First-principles data

We ran PBEsol on SnGe2Se3 (P-3m1) (+1% (0001) biaxial strain) and found that its strain normal to the (0001) plane is -0.917 %.

We ran PBEsol on NiZnInBi (P3m1) (+1.5% (0001) biaxial strain) and found that its strain normal to the (0001) plane is -0.973 %.

We ran PBE on LaYO3 (P3m1) (+1.2% (0001) biaxial strain) and found that its strain normal to the (0001) plane is -1.345 %.

We ran rev-vdW-DF2 on ZrSnPtSe6 (R3) (+0.8% (0001) biaxial strain) and found that its strain normal to the (0001) plane is -0.970 %.

When Ta2NbTiN4 (P3m1) (+0.5% biaxial strain in the (0001) plane) is calculated with PBEsol, the strain normal to the (0001) plane is -0.259 %.

When Hf3CN2 (P-3m1) (-0.8% biaxial strain in the (0001) plane) is calculated with PBE, the strain normal to the (0001) plane is 0.524 %.

When Hf4ZrC5 (R-3m) (+1% (0001) biaxial strain) is calculated with PBE, the strain normal to the (0001) plane is -0.530 %.

When In3GaTe2Se2 (P3m1) (-1% (0001) biaxial strain) is calculated with PBE+D3(BJ), the strain normal to the (0001) plane is 0.597 %.

We ran PBE+D3(BJ) on HfTiSn3S5Se5 (P3m1) (-2.25% (0001) biaxial strain) and found that its strain normal to the (0001) plane is 1.468 %.

We ran PBE+D3(BJ) on Mo4S3Se5 (P3m1) (-0.8% (0001) biaxial strain) and found that its strain normal to the (0001) plane is 0.299 %.

We ran PBEsol on Ti3Al (P63/mmc) (-1.5% biaxial strain in the (0001) plane) and found that its strain normal to the (0001) plane is 0.862 %.

When AlGa3O6 (R3) (-2% (0001) biaxial strain) is calculated with PBE, the strain normal to the (0001) plane is 1.331 %.

We ran PBEsol on LiAlS2 (P3m1) (+3% biaxial strain in the (0001) plane) and found that its strain normal to the (0001) plane is -2.415 %.

We ran PBE+D3(BJ) on TiSn3S3Se5 (P3m1) (+0.5% (0001) biaxial strain) and found that its strain normal to the (0001) plane is -0.435 %.

We ran rev-vdW-DF2 on 2H-PbI2 (P-3m1) (+1.5% biaxial strain in the (0001) plane) and found that its strain normal to the (0001) plane is -1.476 %.

When A-type Lu2O3 (P-3m1) (+0.75% (0001) biaxial strain) is calculated with PBEsol, the strain normal to the (0001) plane is -0.832 %.

When ScBi2FeO6 (R3) (+2.4% (0001) biaxial strain) is calculated with PBEsol, the strain normal to the (0001) plane is -1.863 %.

We ran PBEsol on Li6CdZn (R-3m) (-2.4% biaxial strain in the (0001) plane) and found that its strain normal to the (0001) plane is 1.520 %.

When RuAu4 (R-3m) (+1.5% (0001) biaxial strain) is calculated with PBE, the strain normal to the (0001) plane is -1.780 %.

When TiSiO4 (P6_3mc) (+1% (0001) biaxial strain) is calculated with PBEsol, the strain normal to the (0001) plane is -1.168 %.

When alpha-quartz SiO2 (P3_221) (-2% (0001) biaxial strain) is calculated with PBE, the strain normal to the (0001) plane is 0.387 %.

We ran PBEsol on Ga5Al5C6As2 (P3m1) (+0.5% (0001) biaxial strain) and found that its strain normal to the (0001) plane is -0.224 %.

We ran r2SCAN on Ga3N2As (P3m1) (+1% (0001) biaxial strain) and found that its strain normal to the (0001) plane is -0.454 %.

We ran PBEsol on BaSrZr2O6 (R3m) (+1.5% (0001) biaxial strain) and found that its strain normal to the (0001) plane is -1.242 %.

We ran PBEsol on InAlPAs (P3m1) (-1% (0001) biaxial strain) and found that its strain normal to the (0001) plane is 0.531 %.

We ran LDA on BeMg3Hg3S7 (R3m) (+1% biaxial strain in the (0001) plane) and found that its strain normal to the (0001) plane is -0.875 %.

When B4 ZnO (-0.75% (0001) biaxial strain) is calculated with PBE, the strain normal to the (0001) plane is 0.721 %.

When AcN (P6_3mc) (-0.75% (0001) biaxial strain) is calculated with r2SCAN, the strain normal to the (0001) plane is 1.321 %.

When NiFe (R-3m) (+0.5% biaxial strain in the (0001) plane) is calculated with PBEsol, the strain normal to the (0001) plane is -0.256 %.

When Ga2PSb (R3m) (-0.5% (0001) biaxial strain) is calculated with PBE, the strain normal to the (0001) plane is 0.214 %.

When W6Mo (R-3) (+3% biaxial strain in the (0001) plane) is calculated with r2SCAN, the strain normal to the (0001) plane is -2.066 %.

When V2NbN3 (P-6) (+2.25% (0001) biaxial strain) is calculated with r2SCAN, the strain normal to the (0001) plane is -0.864 %.